Computed values

With ωB97M-V//ωB97X-D3(BJ), we obtain for S⁺ production in the gas phase through e⁻ + SH → S⁺ + H + 2e⁻ (remark: not checked against measurements) a thermochemical threshold Eth(0 K) of 14.06 eV.